Calculated properties

tetragonal Co2AgAl3 [No. 123] by DFT (PBEsol) => bulk modulus 151 GPa
monoclinic Li2CS3 [No. 11] by HISS => calculated smallest direct gap 2.993 eV